Within r2SCAN, Sn2FeNaO6 (C2/c, monoclinic) (+1.6% biaxial strain in the (001) plane) (remark: not the ground state) is found to have a largest Fe–ligand distance in the first coordination shell of 2.058 Å and a strain perpendicular to the (001) plane of -1.827 %. Within PBEsol, Pb2Co3Fe3C2 (Pmmm, orthorhombic) is found to have a largest Fe–ligand distance in the first coordination shell of 1.934 Å. Within r2SCAN, Zn13Fe (C2/m, monoclinic) (+1.5% biaxial strain in the (001) plane) is found to have a largest Fe–ligand distance in the first coordination shell of 2.580 Å. Within PBE, beta-iron monoboride (+1.2% biaxial strain in the (100) plane) is found to have a largest Fe–ligand distance in the first coordination shell of 2.175 Å and a strain perpendicular to the (100) plane of -1.397 %. Within PBEsol, κ-AlFe3C (-0.75% biaxial strain in the (110) plane) (remark: doubtful) is found to have a largest Fe–ligand distance in the first coordination shell of 1.849 Å and a strain perpendicular to the (110) plane of -0.046 %. Sb2RuFeO6 (C2/m, monoclinic) (at 10 GPa) was studied in PBE, where its largest Fe–ligand distance in the first coordination shell equals 1.956 Å and its relative change in volume ΔV/V0 equals -9.534 %. orthorhombic iron diselenide (-1.2% uniaxial strain along [010]) was studied in PBE (remark: doubtful), where its largest Fe–ligand distance in the first coordination shell equals 2.376 Å and its mean ε_trans equals 0.177 %. Ni3PtFe4 (C2/m, monoclinic) (+0.5% biaxial strain in the (001) plane) was studied in PBE, where its largest Fe–ligand distance in the first coordination shell equals 2.668 Å and its strain perpendicular to the (001) plane equals -0.531 %. FeMgF4 (Cmmm, orthorhombic) (-2.25% uniaxial strain along [001]) was studied in PBEsol, where its largest Fe–ligand distance in the first coordination shell equals 2.081 Å and its mean ε_trans equals 0.756 %. FeNi (C2/m, monoclinic) (-3% uniaxial strain along [010]) was studied in PBE, where its largest Fe–ligand distance in the first coordination shell equals 2.553 Å and its mean ε_trans equals 0.790 %. FeInNP (Pmm2, orthorhombic) (-1.5% biaxial strain in the (001) plane) was studied in PBEsol, where its largest Fe–ligand distance in the first coordination shell equals 1.804 Å and its strain perpendicular to the (001) plane equals 1.662 %. Within PBE, PtFeGe2 (P21, monoclinic) (-1.2% biaxial strain in the (001) plane) is found to have a largest Fe–ligand distance in the first coordination shell of 2.633 Å and a strain perpendicular to the (001) plane of 1.903 %.